Computed values

- InPd6Sb [I4/mmm, tetragonal]: PET-OMAD-S (machine-learned potential) volume 16.0 Å³/atom
- Sr2Pd5P2 [P4/mmm], neutral Sr vacancy (16-fold site), 36-atom cell, from the pure elements: rev-vdW-DF2 (remark: doubtful: it includes the strain energy of another functional's geometry) formation energy E_f 3.55 eV
- Ge3Bi2S6 [Cm, monoclinic], Cl substitutional on S (site 3 of 6), site fraction 1/18: r²SCAN density of states within about 0.4 eV of the Fermi energy 0.186 states/eV per atom
- HfNi2Cu [I4/mmm], (100) surface, 3.8 Å film: AM05 (remark: doubtful: it includes the strain energy of another functional's geometry) E_surf 2.61 J/m2
- Bi2S3 [P-1], neutral S vacancy (5-fold site), 30-atom cell, S-rich: r2SCAN+D4 formation energy E_f 2.30 eV
- WHfSi [Pnma, orthorhombic], Sc substitutional on Hf, site fraction 1/8: v2-sregTM density of states within about 0.4 eV of the Fermi energy 0.361 states/eV per atom
- PdNi2Al3 [P4/mmm], (110) surface, 10.3 Å film: GGA-PBEsol density of states within about 0.2 eV of the Fermi energy 0.449 states/eV per atom
- Bi2AuSr [P4/nmm, tetragonal], (100) facet, film 9.5 angstroms in thickness: r2SCAN+SOC electron work function 3.50 eV
- Cu4PdY5 [P4/mmm, tetragonal], neutral Pd vacancy, 40-atom supercell, referenced to the pure elements: HSE (remark: doubtful: it includes the strain energy of another functional's geometry) formation energy E_f 2.53 eV
- Fe5Sb4 [I4/m], (110) surface, 13.1 Å film: r²SCAN (remark: doubtful) electron work function 4.56 eV
- Cu3PdBa2Sb4 [P-4m2, tetragonal], neutral Ba vacancy, 30-atom supercell, referenced to the pure elements: SG4 (remark: doubtful: it includes the strain energy of another functional's geometry) formation energy E_f 4.16 eV
- RbK3C4O4 [Amm2]: HSE (remark: doubtful: the cell and its end members may not have kept one structure) KCO–RbCO mixing energy (I4/mmm endmembers as reference) 4.880 meV/atom
- Y6CuBi2 [P31m]: r²SCAN (remark: doubtful: two programs disagree under PBEsol) density of states within about 0.4 eV of the Fermi energy 0.690 states/eV per atom
- HfNi2As2 [P-3m1], (11-20) surface, 5.9 Å film: r²SCAN mean nearest-neighbour (NN) spacing 2.353 angstrom, slab thickness d between the centres of the outermost atoms 4.297 angstrom, shortest nearest-neighbor distance 2.239 angstrom
- ordered Mg0.4Cd0.6S0.6Se0.4 [R3m, rhombohedral], (11-20) facet, film 4.1 angstroms in thickness: HSE electron affinity 3.30 eV
- Sn8Au4CuCo [P-1, triclinic]: SOGGA (remark: doubtful: it includes the strain energy of another functional's geometry) CoAu2Sn4–CuAu2Sn4 mixing energy (C2/m endmembers as reference) -1.940 meV/atom